Calculated properties

Calculations on oxygen vacancy near the a-SiO2/a-InGaZnO4 interface (model 2) (0.5 Å into the amorphous InGaZnO4 from interface 2) with HISS (remark: one site in one model; one charge is only metastable; the defect moves or rebonds away from this site; a lower structure may be missing; the same calculation in HSE06 missed its lab check) yield a transition level above valence band of amorphous InGaZnO4 (+2/+1) of 5.05 eV.